Relaxed structures from a DFT study of Cu on Si's site at the C core of the 90° Shockley partial in SiC (F-43m)

They can include metastable forms and reference structures, such as a clean host or a free molecule. Learned potentials proposed many of the starting structures, and made any amorphous part.

The defect in the dipole's cell (C288CuSi287, charge -1), relaxed in r2SCAN:
576
Lattice="15.0888 -15.1411 0.0158 16.9147 15.1411 -0.0209 0 0 12.3218" pbc="T T T"
Si 17.45 -12.285 0.012
C 12.041 -10.426 0.011
Si 13.823 -9.787 0.01
C 8.439 -7.878 0.017
C 13.82 -7.888 0.007
Si 15.606 -7.256 0.005
C 15.649 -5.364 0.004
C 20.939 -5.372 0.004
Si 22.716 -4.769 0.02
Si 6.6 -4.691 0.012
C 27.86 -2.951 0.023
C 22.785 -2.88 0.023
C 6.524 -2.8 0.007
Si 2.872 -2.193 0.013
Si 14.039 -2.199 0
C 2.613 -0.306 0.034
C 14.297 -0.316 0.001
Si 0.803 0.32 0.006
Si 6.048 0.363 0.017
C 27.234 2.131 0.003
C 16.276 2.21 -0.005
Si 23.523 2.767 0.049
Si 29.012 2.809 -0.007
Si 12.822 2.895 -0.002
C 18.151 4.734 -0.001
C 23.53 4.709 0.04
C 12.866 4.76 0.004
Si 25.338 5.325 0.003
Si 14.629 5.373 0.001
Si 19.949 5.358 0.003
C 9.339 7.24 -0.005
C 14.638 7.247 0.006
C 19.965 7.258 0.002
Si 11.105 7.849 0.018
Si 16.401 7.885 0
Si 21.754 7.895 0.008
C 11.085 9.707 0.045
C 16.365 9.771 -0.002
C 21.73 9.797 -0.002
Si 12.835 10.338 0.012
Si 18.127 10.41 -0.006
C 18.031 12.298 -0.012
Si 14.47 12.904 -0.012
Si 10.913 0.499 0.137
Si 24.57 -2.274 0.173
C 25.177 -0.493 0.773
Si 8.812 0.505 1.165
C 9.412 -2.731 1.448
C 26.653 -0.524 1.397
C 13.041 -12.941 1.547
C 14.732 -10.408 1.549
C 20.028 -10.365 1.53
Si 16.5 -9.772 1.547
C 11.128 -7.888 1.547
C 16.491 -7.885 1.545
C 21.777 -7.88 1.536
Si 12.927 -7.257 1.547
Si 23.548 -7.29 1.548
Si 18.263 -7.248 1.543
C 12.969 -5.354 1.547
C 18.299 -5.366 1.542
C 7.55 -5.292 1.548
Si 9.368 -4.66 1.508
Si 14.776 -4.731 1.544
Si 20.076 -4.746 1.543
C 20.165 -2.863 1.536
C 14.885 -2.838 1.545
Si 21.946 -2.26 1.548
Si 11.341 -2.153 1.525
Si 16.706 -2.204 1.535
C 22.202 -0.371 1.482
C 16.943 -0.318 1.522
Si 18.773 0.314 1.491
Si 30.164 0.304 1.513
C 3.256 2.231 1.534
C 13.645 2.217 1.539
C 18.955 2.203 1.526
C 8.446 2.319 1.465
Si 26.253 2.715 1.548
Si 15.424 2.847 1.538
Si 20.789 2.809 1.53
Si 4.978 2.906 1.517
Si 10.198 2.946 1.523
C 15.494 4.733 1.541
C 20.84 4.717 1.543
C 26.237 4.665 1.54
C 10.218 4.793 1.537
Si 6.695 5.405 1.506
Si 11.988 5.377 1.543
Si 17.273 5.367 1.539
C 17.29 7.258 1.541
Si 13.751 7.864 1.549
Si 19.07 7.894 1.54
C 19.041 9.79 1.537
Si 15.465 10.391 1.54
Si 20.82 10.436 1.536
C 15.376 12.275 1.53
Si 17.109 12.93 1.527
C 16.886 14.82 1.522
Si 14.801 -12.3 1.551
Si 11.122 -9.81 1.551
Si 7.542 -7.228 1.559
C 23.548 -5.443 1.557
Si 25.3 -4.838 1.623
C 3.824 -2.809 1.557
Si 26.996 -2.356 1.578
Si 5.609 -2.141 1.569
C 5.334 -0.254 1.614
C 11.757 -0.3 1.588
Si 3.476 0.345 1.565
Si 13.502 0.326 1.556
Si 22.648 5.343 1.569
C 11.99 7.237 1.555
C 22.661 7.267 1.554
C 13.721 9.733 1.555
C 25.284 -3.002 1.72
C 24.37 2.132 1.655
Si 23.952 0.25 1.894
C 9.091 -0.276 2.893
Si 8.602 -2.103 3.021
C 19.555 -0.332 3.049
C 29.297 -0.343 3.029
Si 21.355 0.274 3.009
Si 27.43 0.25 2.984
Si 7.575 2.949 3.014
C 7.577 4.802 3.041
C 15.709 -12.926 3.091
Si 17.458 -12.286 3.093
C 12.046 -10.424 3.09
C 17.392 -10.401 3.087
Si 13.828 -9.785 3.088
Si 19.146 -9.758 3.08
C 8.44 -7.88 3.096
C 13.823 -7.888 3.086
C 19.133 -7.886 3.082
Si 15.607 -7.257 3.084
Si 20.897 -7.27 3.078
Si 10.235 -7.232 3.084
C 15.649 -5.366 3.083
C 20.909 -5.413 3.083
C 10.258 -5.301 3.071
Si 22.677 -4.838 3.089
Si 12.083 -4.705 3.086
Si 17.437 -4.734 3.081
Si 6.652 -4.633 3.094
C 22.686 -3.012 3.086
C 27.869 -2.926 3.122
C 12.168 -2.806 3.095
C 17.543 -2.847 3.077
C 6.647 -2.664 3.093
Si 2.866 -2.195 3.091
Si 14.029 -2.193 3.088
Si 19.337 -2.219 3.072
C 2.622 -0.304 3.09
C 14.298 -0.31 3.108
Si 0.818 0.322 3.074
Si 10.864 0.345 3.09
Si 16.107 0.322 3.08
C 11.012 2.235 3.058
C 16.282 2.209 3.075
C 21.653 2.164 3.092
C 27.24 2.157 3.068
C 5.819 2.354 3.069
Si 18.083 2.842 3.069
Si 29.023 2.814 3.063
Si 12.788 2.851 3.074
C 12.845 4.73 3.082
C 18.155 4.736 3.076
C 23.538 4.695 3.13
Si 25.348 5.328 3.085
Si 9.341 5.4 3.072
Si 14.618 5.357 3.081
Si 19.953 5.363 3.08
C 14.631 7.236 3.086
C 9.339 7.251 3.081
C 19.974 7.27 3.08
Si 11.109 7.844 3.101
Si 16.397 7.88 3.081
Si 21.768 7.915 3.086
C 11.097 9.693 3.13
C 16.363 9.767 3.079
C 21.761 9.838 3.077
Si 12.837 10.345 3.102
Si 18.125 10.408 3.076
C 18.028 12.296 3.068
Si 14.476 12.91 3.066
Si 6.011 0.503 3.216
Si 23.529 2.77 3.182
Si 24.369 -2.334 3.263
C 23.833 -0.504 3.756
Si 8.104 0.511 4.25
C 22.297 -0.495 4.408
C 8.435 2.321 4.549
C 13.034 -12.941 4.628
Si 14.801 -12.302 4.631
C 14.731 -10.41 4.63
C 20.027 -10.362 4.63
Si 11.145 -9.784 4.63
Si 16.499 -9.775 4.628
C 11.139 -7.873 4.624
C 16.488 -7.887 4.626
C 21.778 -7.879 4.62
Si 12.934 -7.25 4.625
Si 18.259 -7.254 4.622
Si 23.549 -7.281 4.636
Si 7.542 -7.229 4.637
C 12.974 -5.353 4.621
C 18.291 -5.375 4.622
C 23.549 -5.428 4.642
C 7.549 -5.296 4.633
Si 20.066 -4.763 4.621
Si 9.365 -4.663 4.623
Si 14.778 -4.731 4.623
C 20.141 -2.891 4.617
C 3.807 -2.826 4.626
C 14.89 -2.842 4.622
C 9.404 -2.733 4.619
Si 21.914 -2.323 4.609
Si 26.969 -2.278 4.638
Si 16.705 -2.204 4.617
Si 5.575 -2.141 4.63
C 26.743 -0.386 4.561
C 16.94 -0.319 4.615
Si 3.415 0.337 4.649
Si 13.439 0.337 4.645
Si 18.743 0.317 4.594
Si 30.158 0.306 4.581
C 3.249 2.231 4.624
C 13.634 2.218 4.619
C 18.943 2.208 4.611
Si 15.421 2.842 4.614
Si 20.771 2.826 4.614
Si 26.336 2.805 4.637
Si 4.974 2.911 4.621
Si 10.192 2.9 4.597
C 15.492 4.729 4.62
C 20.833 4.728 4.623
C 26.276 4.713 4.622
C 10.214 4.765 4.607
Si 6.696 5.402 4.593
Si 11.983 5.366 4.625
Si 17.272 5.364 4.617
Si 22.642 5.352 4.646
C 11.989 7.229 4.637
C 17.289 7.254 4.62
C 22.66 7.27 4.63
Si 13.751 7.858 4.629
Si 19.068 7.889 4.619
C 13.724 9.728 4.633
C 19.037 9.783 4.615
Si 15.467 10.392 4.62
Si 20.814 10.428 4.615
C 15.379 12.28 4.61
Si 17.114 12.931 4.607
C 16.894 14.823 4.592
Si 25.307 -4.825 4.681
C 25.285 -2.975 4.737
Si 11.298 -2.155 4.65
C 5.161 -0.279 4.683
C 11.576 -0.271 4.693
C 24.554 2.15 4.739
Si 24.995 0.261 4.959
C 7.824 -0.282 5.961
Si 21.499 0.268 6.034
Si 19.343 -2.217 6.149
Si 8.32 -2.136 6.093
C 19.624 -0.334 6.094
C 29.362 -0.345 6.134
Si 16.097 0.321 6.15
Si 27.564 0.258 6.097
C 21.68 2.168 6.128
C 5.87 2.259 6.145
Si 7.585 2.935 6.102
C 7.576 4.791 6.127
Si 9.343 5.387 6.146
Si 14.475 12.903 6.149
C 15.703 -12.927 6.175
Si 17.451 -12.285 6.175
C 12.049 -10.417 6.173
C 17.391 -10.397 6.169
Si 13.83 -9.781 6.172
Si 19.144 -9.741 6.163
C 8.441 -7.877 6.178
C 13.822 -7.884 6.168
C 19.137 -7.868 6.163
Si 15.607 -7.255 6.167
Si 20.907 -7.251 6.16
Si 10.239 -7.241 6.165
C 15.648 -5.364 6.165
C 20.932 -5.379 6.164
C 10.273 -5.327 6.151
Si 22.706 -4.782 6.181
Si 6.6 -4.691 6.173
Si 12.092 -4.717 6.162
Si 17.436 -4.733 6.162
C 22.761 -2.899 6.18
C 27.855 -2.927 6.171
C 6.525 -2.799 6.168
C 12.198 -2.824 6.161
C 17.543 -2.845 6.159
Si 2.874 -2.192 6.175
Si 14.038 -2.199 6.162
C 2.615 -0.306 6.197
C 14.296 -0.316 6.163
Si 0.807 0.321 6.172
Si 6.048 0.364 6.179
C 16.275 2.208 6.156
C 27.26 2.155 6.172
C 11.069 2.344 6.152
Si 18.076 2.843 6.151
Si 23.537 2.771 6.217
Si 29.034 2.824 6.16
Si 12.822 2.894 6.159
C 18.15 4.734 6.159
C 23.54 4.697 6.183
C 12.866 4.759 6.165
Si 25.347 5.331 6.166
Si 14.63 5.371 6.162
Si 19.946 5.36 6.162
C 9.341 7.241 6.156
C 14.639 7.245 6.166
C 19.964 7.259 6.162
Si 11.106 7.849 6.178
Si 16.402 7.884 6.161
Si 21.752 7.898 6.166
C 11.087 9.709 6.205
C 16.367 9.77 6.159
C 21.729 9.799 6.157
Si 12.834 10.347 6.168
Si 18.129 10.41 6.156
C 18.034 12.298 6.151
Si 24.532 -2.32 6.328
Si 10.914 0.498 6.298
C 25.06 -0.498 6.76
Si 8.812 0.505 7.326
C 26.586 -0.505 7.484
C 9.412 -2.731 7.61
C 22.16 -0.369 7.62
C 8.446 2.319 7.626
C 13.04 -12.94 7.716
Si 14.802 -12.3 7.717
C 14.732 -10.409 7.712
C 20.028 -10.365 7.691
Si 11.122 -9.81 7.716
Si 16.5 -9.773 7.71
C 11.128 -7.888 7.709
C 16.49 -7.885 7.706
C 21.776 -7.88 7.697
Si 12.927 -7.257 7.71
Si 23.548 -7.291 7.71
Si 7.542 -7.227 7.72
Si 18.262 -7.249 7.704
C 12.968 -5.354 7.708
C 18.297 -5.367 7.703
C 23.547 -5.445 7.717
C 7.55 -5.292 7.709
Si 9.368 -4.66 7.67
Si 14.775 -4.731 7.707
Si 20.074 -4.747 7.703
C 20.159 -2.865 7.696
C 3.825 -2.809 7.719
C 14.884 -2.838 7.708
Si 21.937 -2.258 7.707
Si 26.975 -2.341 7.718
Si 11.341 -2.153 7.687
Si 16.705 -2.204 7.699
Si 5.61 -2.141 7.731
C 11.757 -0.3 7.75
C 16.941 -0.319 7.687
Si 3.477 0.345 7.728
Si 13.502 0.326 7.718
Si 18.768 0.314 7.657
Si 30.162 0.306 7.684
C 3.257 2.231 7.697
C 13.646 2.216 7.7
C 18.953 2.203 7.683
Si 26.25 2.718 7.719
Si 15.424 2.846 7.699
Si 20.786 2.813 7.686
Si 4.978 2.906 7.678
Si 10.198 2.945 7.684
C 15.495 4.732 7.702
C 20.839 4.719 7.697
C 26.236 4.665 7.701
C 10.218 4.793 7.698
Si 22.647 5.345 7.722
Si 6.695 5.404 7.668
Si 11.988 5.377 7.704
Si 17.274 5.367 7.7
C 11.99 7.238 7.716
C 17.291 7.257 7.702
C 22.661 7.268 7.705
Si 13.751 7.863 7.706
Si 19.07 7.893 7.701
C 13.721 9.733 7.707
C 19.041 9.789 7.699
Si 15.465 10.39 7.699
Si 20.82 10.436 7.698
C 15.375 12.274 7.688
Si 17.109 12.929 7.689
C 16.884 14.82 7.685
Si 25.299 -4.839 7.783
C 5.335 -0.254 7.776
C 24.362 2.132 7.8
C 25.276 -3.002 7.866
Si 23.914 0.263 7.989
C 9.091 -0.276 9.054
C 17.391 -10.401 9.249
Si 19.146 -9.758 9.242
C 13.82 -7.892 9.248
C 19.134 -7.884 9.243
Si 15.606 -7.259 9.246
Si 20.899 -7.267 9.24
Si 10.233 -7.234 9.246
C 15.65 -5.367 9.245
C 20.913 -5.408 9.243
C 10.258 -5.302 9.232
Si 22.683 -4.831 9.25
Si 12.082 -4.706 9.248
Si 17.438 -4.733 9.243
C 22.703 -3.001 9.242
C 17.547 -2.846 9.24
Si 19.343 -2.217 9.236
Si 8.602 -2.103 9.183
C 19.564 -0.33 9.215
C 29.268 -0.348 9.18
Si 27.349 0.227 9.158
Si 0.815 0.321 9.237
Si 16.109 0.322 9.245
Si 21.367 0.285 9.167
C 27.208 2.134 9.237
C 11.013 2.235 9.22
C 16.283 2.21 9.236
C 21.64 2.173 9.243
C 5.819 2.353 9.23
Si 18.085 2.841 9.231
Si 29.001 2.798 9.231
Si 7.575 2.948 9.175
Si 12.788 2.851 9.235
C 12.845 4.73 9.243
C 18.156 4.736 9.237
C 7.577 4.802 9.202
Si 25.34 5.325 9.25
Si 9.341 5.399 9.233
Si 14.619 5.357 9.241
Si 19.955 5.362 9.241
C 14.631 7.236 9.245
C 9.338 7.251 9.242
C 19.975 7.269 9.24
Si 16.396 7.88 9.242
Si 21.77 7.912 9.245
C 16.362 9.766 9.239
C 21.761 9.836 9.237
Si 18.124 10.407 9.237
C 18.026 12.295 9.229
Si 14.464 12.908 9.221
C 15.708 -12.927 9.254
Si 17.457 -12.286 9.256
C 12.036 -10.434 9.252
Si 13.821 -9.791 9.251
C 8.439 -7.88 9.257
Si 6.652 -4.634 9.255
C 27.862 -2.939 9.256
C 12.168 -2.807 9.257
C 6.647 -2.665 9.254
Si 2.865 -2.195 9.252
Si 14.029 -2.193 9.251
C 2.62 -0.305 9.251
C 14.299 -0.31 9.271
Si 10.864 0.346 9.251
Si 23.508 2.784 9.343
C 23.527 4.711 9.272
Si 11.108 7.844 9.262
C 11.093 9.692 9.289
Si 12.834 10.34 9.251
Si 24.397 -2.31 9.413
Si 6.011 0.503 9.377
C 23.88 -0.46 9.748
Si 8.104 0.511 10.411
C 22.374 -0.476 10.54
C 26.763 -0.502 10.727
Si 30.134 0.297 10.742
C 8.435 2.321 10.71
C 16.883 14.822 10.749
C 13.024 -12.948 10.787
Si 14.793 -12.307 10.791
C 14.727 -10.414 10.791
C 20.027 -10.361 10.791
Si 11.127 -9.799 10.792
Si 16.497 -9.776 10.789
C 11.134 -7.881 10.785
C 16.489 -7.887 10.787
C 21.778 -7.878 10.78
Si 12.929 -7.255 10.786
Si 18.261 -7.251 10.783
Si 23.547 -7.28 10.797
Si 7.542 -7.23 10.799
C 12.973 -5.355 10.783
C 18.297 -5.37 10.783
C 23.547 -5.428 10.803
C 7.549 -5.296 10.794
Si 20.075 -4.754 10.782
Si 25.302 -4.823 10.844
Si 9.365 -4.663 10.784
Si 14.778 -4.732 10.784
C 20.164 -2.878 10.778
C 3.807 -2.828 10.786
C 14.892 -2.843 10.783
C 9.404 -2.733 10.78
Si 21.949 -2.306 10.767
Si 26.987 -2.317 10.798
Si 11.298 -2.155 10.811
Si 16.708 -2.204 10.78
Si 5.574 -2.142 10.791
C 5.161 -0.28 10.844
C 16.947 -0.319 10.779
Si 3.414 0.337 10.81
Si 13.438 0.337 10.807
Si 18.756 0.317 10.761
C 3.25 2.231 10.785
C 13.634 2.218 10.78
C 18.943 2.208 10.774
Si 26.256 2.749 10.801
Si 15.422 2.844 10.776
Si 20.77 2.825 10.776
Si 4.974 2.911 10.782
Si 10.192 2.9 10.758
C 15.492 4.73 10.781
C 20.834 4.727 10.785
C 26.258 4.693 10.783
C 10.213 4.765 10.768
Si 6.696 5.403 10.754
Si 11.983 5.367 10.785
Si 17.274 5.364 10.778
Si 22.644 5.35 10.809
C 11.988 7.229 10.798
C 17.289 7.254 10.781
C 22.659 7.271 10.791
Si 13.75 7.859 10.788
Si 19.069 7.888 10.781
C 13.721 9.727 10.79
C 19.037 9.782 10.776
Si 15.463 10.392 10.779
Si 20.814 10.426 10.776
C 15.372 12.278 10.768
Si 17.107 12.931 10.766
C 25.284 -2.975 10.898
C 11.576 -0.27 10.854
C 24.439 2.221 10.877
Cu 24.912 0.23 11.207
C 7.824 -0.282 12.122
Si 27.508 0.222 12.25
Si 21.553 0.277 12.201
C 15.702 -12.928 12.333
C 17.391 -10.396 12.329
Si 19.145 -9.74 12.323
C 19.139 -7.866 12.324
Si 10.237 -7.244 12.325
Si 20.91 -7.247 12.321
C 10.273 -5.328 12.312
Si 12.092 -4.717 12.323
Si 17.44 -4.732 12.323
C 12.198 -2.825 12.321
C 17.551 -2.843 12.319
Si 19.356 -2.213 12.309
Si 8.32 -2.136 12.254
C 19.654 -0.333 12.257
C 29.351 -0.347 12.296
Si 16.098 0.322 12.31
C 21.671 2.17 12.298
C 5.87 2.258 12.306
C 11.069 2.344 12.313
Si 18.078 2.843 12.313
Si 7.584 2.935 12.262
C 7.576 4.791 12.288
Si 9.342 5.387 12.307
